According to PET-MAD-S 1.6 (machine-learned potential), NbAs in I41md (-1.2% biaxial strain in the (100) plane) has a lowest optical-branch frequency at the BZ center (negative for an imaginary mode) of 148.9 cm^-1.